compound; space group; case; theory; remark; result
RhGeTe; Pbca; (100) surface, 9.5 Å film; HSE06; -; computed smallest direct gap 0.613 eV
Cd₂STe; Cm, No. 8; -; PBEsol; -; "lattice constant a 7.519 Å; lattice constant b 4.361 Å; lattice constant c 14.51 Å; density 5.452 g/cm³; mean distance to the nearest neighbour 2.621 Å; mean distance from S to its 4 nearest neighbours 2.583 Å"
Ta₂SnO₆ (010) surface; C2/m, No. 12; film thickness 5.8 Å; HSE06; -; computed band gap 3.94 eV
Sc3CuAl2; P4/mmm; (101) surface, 12.3 Å film; HSE06; -; density of states within about 0.2 eV of the Fermi level 0.395 states/eV per atom
Nb₅W₃ (110) surface; P4/mmm, No. 123; film thickness 6.8 Å; r²SCAN+SOC; -; work function 4.66 eV
Mg₃ZrTa₂Zn₃Sn₃; P-1, No. 2; -; PBEsol; -; volume 18.2 Å³ per atom
CdSnCl₆ (11-20) surface; R-3, No. 148; film thickness 9.4 Å; HSE06; -; ionization potential 8.53 eV
K₂PbZrTe₄; P2/m, No. 10; -; DD-r²SCANH; -; "computed widest gap near the Fermi level 0.964 eV; computed gap between filled and empty levels 0.964 eV"
Y₄SnN₂S; P-6m2, No. 187; selenium on the sulfur site, 1 out of 4; BLYP; -; density of states within about 0.4 eV of the Fermi level 0.335 states/eV per atom
Pd₂Se₃; Cmcm, No. 63; 2D sheet, 1 layer thick; GW (G0W0@r²SCAN); -; computed band gap 1.38 eV
Sc₂Ti₂Ge₂N (100) surface; I4/mmm, No. 139; film thickness 10.0 Å; r2SCAN; -; surface energy 1.70 J/m²
Cd₂Zn₃S₂Se₃ (100) surface; Imm2, No. 44; film thickness 4.0 Å; LDA; doubtful: it includes the strain energy of another functional's geometry; surface energy 0.42 J/m²